compound	space group	theory	bulk modulus [GPa]
CaScBi	I4/mmm	r2SCAN	47